Computed values

Q: What does r²SCAN+rVV10//rev-vdW-DF2 give for (CH3)3CNH2 on C6H6-precovered Mo(110) (1.7 C6H6/nm²) (surface cell area 1.75 nm²) (remark: the same calculation in rev-vdW-DF2 missed its lab check on clean surfaces)?
A: The adsorption energy (negative if bound) is -1.22 eV.

Task: estimate the rev-vdW-DF2//r²SCAN+rVV10 result for N2H4 adsorbed on bare monoclinic HfO2(001) (coverage 0.95 per nm², intact) (remark: the surface is metastable, as it has a lower form).
Answer: adsorption energy (negative if bound) -1.87 eV